With G₀W₀@r²SCAN (with r²SCAN's spin-orbit coupling added), we obtain for the potassium cadmium telluride K2Cd3Te4 (No. 15) a calculated lowest direct energy gap at the G0W0 level including spin–orbit interaction of 2.56 eV and a calculated energy of the minimum direct gap above Eg in G₀W₀ with SO coupling of 0.00 eV.
Calculations on Cd2SnSiP4 (No. 82) with G₀W₀@r²SCAN (with r²SCAN's spin-orbit coupling added) yield a calculated lowest direct energy gap at the G0W0 level including spin–orbit interaction of 1.95 eV and a calculated energy of the minimum direct gap above Eg in G₀W₀ with SO coupling of 0.00 eV.
Calculations on cristobalite-type boron arsenate with G₀W₀@r²SCAN (with r²SCAN's spin-orbit coupling added) yield a calculated lowest direct energy gap at the G0W0 level including spin–orbit interaction of 8.72 eV and a calculated energy of the minimum direct gap above Eg in G₀W₀ with SO coupling of 0.42 eV.
Calculations on the calcium magnesium cadmium sulfide Ca2MgCdS4 (No. 10) with G₀W₀@r²SCAN (with r²SCAN's spin-orbit coupling added) yield a calculated lowest direct energy gap at the G0W0 level including spin–orbit interaction of 4.48 eV and a calculated energy of the minimum direct gap above Eg in G₀W₀ with SO coupling of 0.10 eV.
Calculations on the potassium zinc selenide K2ZnSe2 (No. 72) with G₀W₀@r²SCAN (with r²SCAN's spin-orbit coupling added) yield a calculated lowest direct energy gap at the G0W0 level including spin–orbit interaction of 3.91 eV and a calculated energy of the minimum direct gap above Eg in G₀W₀ with SO coupling of 0.00 eV.
Calculations on arsenic trisulfide (No. 199) with G₀W₀@r²SCAN (with r²SCAN's spin-orbit coupling added) yield a calculated lowest direct energy gap at the G0W0 level including spin–orbit interaction of 3.90 eV and a calculated energy of the minimum direct gap above Eg in G₀W₀ with SO coupling of 0.17 eV.
With G₀W₀@r²SCAN (with r²SCAN's spin-orbit coupling added), we obtain for lead sesquioxide (No. 161) a calculated lowest direct energy gap at the G0W0 level including spin–orbit interaction of 1.95 eV and a calculated energy of the minimum direct gap above Eg in G₀W₀ with SO coupling of 0.51 eV.
Calculations on HgCd3TeS3 (No. 8) with G₀W₀@r²SCAN (with r²SCAN's spin-orbit coupling added) yield a calculated lowest direct energy gap at the G0W0 level including spin–orbit interaction of 1.44 eV and a calculated energy of the minimum direct gap above Eg in G₀W₀ with SO coupling of 0.00 eV.
With G₀W₀@r²SCAN (with r²SCAN's spin-orbit coupling added), we obtain for the potassium yttrium bismuth sulfide K4YBi3S8 (No. 166) a calculated lowest direct energy gap at the G0W0 level including spin–orbit interaction of 2.14 eV and a calculated energy of the minimum direct gap above Eg in G₀W₀ with SO coupling of 0.15 eV.
Calculations on 2H-WSe2 (P63/mmc) with G₀W₀@r²SCAN (with r²SCAN's spin-orbit coupling added) yield a calculated lowest direct energy gap at the G0W0 level including spin–orbit interaction of 1.71 eV and a calculated energy of the minimum direct gap above Eg in G₀W₀ with SO coupling of 0.32 eV.
With G₀W₀@r²SCAN, we obtain for lithium aluminate (No. 59) a calculated lowest direct energy gap at the G0W0 level including spin–orbit interaction of 9.89 eV and a calculated energy of the minimum direct gap above Eg in G₀W₀ with SO coupling of 0.17 eV.
Calculations on Al2SbP (No. 122) with G₀W₀@r²SCAN (with r²SCAN's spin-orbit coupling added) yield a calculated lowest direct energy gap at the G0W0 level including spin–orbit interaction of 1.99 eV and a calculated energy of the minimum direct gap above Eg in G₀W₀ with SO coupling of 0.00 eV.
Calculations on β-gallium(II) sulfide with G₀W₀@r²SCAN (with r²SCAN's spin-orbit coupling added) yield a calculated lowest direct energy gap at the G0W0 level including spin–orbit interaction of 2.95 eV and a calculated energy of the minimum direct gap above Eg in G₀W₀ with SO coupling of 0.24 eV.
Calculations on the rubidium cadmium oxide Rb2CdO2 (No. 15) with G₀W₀@r²SCAN (with r²SCAN's spin-orbit coupling added) yield a calculated lowest direct energy gap at the G0W0 level including spin–orbit interaction of 3.20 eV and a calculated energy of the minimum direct gap above Eg in G₀W₀ with SO coupling of 0.00 eV.
With G₀W₀@r²SCAN (with r²SCAN's spin-orbit coupling added), we obtain for the cesium lithium magnesium telluride CsLi3MgTe3 (No. 67) a calculated lowest direct energy gap at the G0W0 level including spin–orbit interaction of 3.65 eV and a calculated energy of the minimum direct gap above Eg in G₀W₀ with SO coupling of 0.00 eV.
Calculations on Cd3Sn2TeI4Br4 (No. 164) with G₀W₀@r²SCAN (with r²SCAN's spin-orbit coupling added) yield a calculated lowest direct energy gap at the G0W0 level including spin–orbit interaction of 2.11 eV and a calculated energy of the minimum direct gap above Eg in G₀W₀ with SO coupling of 0.02 eV.
Calculations on the tungsten molybdenum sulfide W3MoS14 (No. 156) with G₀W₀@r²SCAN (with r²SCAN's spin-orbit coupling added) yield a calculated lowest direct energy gap at the G0W0 level including spin–orbit interaction of 1.86 eV and a calculated energy of the minimum direct gap above Eg in G₀W₀ with SO coupling of 0.32 eV.
Calculations on C16H17O2N (P21) with G₀W₀@r²SCAN yield a calculated lowest direct energy gap at the G0W0 level including spin–orbit interaction of 6.17 eV and a calculated energy of the minimum direct gap above Eg in G₀W₀ with SO coupling of 0.00 eV.
Calculations on the lithium aluminum telluride LiAl5Te4 (No. 82) with G₀W₀@r²SCAN (with r²SCAN's spin-orbit coupling added) yield a calculated lowest direct energy gap at the G0W0 level including spin–orbit interaction of 2.24 eV and a calculated energy of the minimum direct gap above Eg in G₀W₀ with SO coupling of 0.12 eV.
Calculations on Li2SnO3 (P3112) with G₀W₀@r²SCAN (with r²SCAN's spin-orbit coupling added) yield a calculated lowest direct energy gap at the G0W0 level including spin–orbit interaction of 5.08 eV and a calculated energy of the minimum direct gap above Eg in G₀W₀ with SO coupling of 0.07 eV.
With G₀W₀@r²SCAN (with r²SCAN's spin-orbit coupling added), we obtain for Na2Ba3HgPo2Te2 (R-3m) a calculated lowest direct energy gap at the G0W0 level including spin–orbit interaction of 2.43 eV and a calculated energy of the minimum direct gap above Eg in G₀W₀ with SO coupling of 0.31 eV.
Calculations on LiGeSiN3 (No. 9) with G₀W₀@r²SCAN (with r²SCAN's spin-orbit coupling added) yield a calculated lowest direct energy gap at the G0W0 level including spin–orbit interaction of 6.30 eV and a calculated energy of the minimum direct gap above Eg in G₀W₀ with SO coupling of 0.36 eV.
With G₀W₀@r²SCAN (with r²SCAN's spin-orbit coupling added), we obtain for pyrite-type MgTe2 (Pa-3) a calculated lowest direct energy gap at the G0W0 level including spin–orbit interaction of 2.08 eV and a calculated energy of the minimum direct gap above Eg in G₀W₀ with SO coupling of 0.00 eV.
With G₀W₀@r²SCAN (with r²SCAN's spin-orbit coupling added), we obtain for MgSc2HfTe6 (Fdd2) a calculated lowest direct energy gap at the G0W0 level including spin–orbit interaction of 0.78 eV and a calculated energy of the minimum direct gap above Eg in G₀W₀ with SO coupling of 0.00 eV.